Simulation summary

compound & space group & theory & result \\
\hline
PtPdRh$_6$ & P4/mmm, #123 & DFT-r2SCAN & unscreened Drude plasma frequency ħω_p 7.69 eV; lowest of the three principal unscreened plasma energies 7.40 eV; ħω of the lowest plasmon 8.68 eV; plasmonic quality factor −ε$_1$/ε$_2$ at 633 nm 1.1; absorptance averaged over the solar spectrum in the opaque limit 16 %; luminous transmittance of a 10 nm thick film 12 % \\
FeY$_2$Ge$_4$ & Amm2, #38 & DFT-r2SCAN & Ge 4p orbital occupancy per atom 2.8; band center ε_4p − E$_F$ of occupied Ge states -3.08 eV \\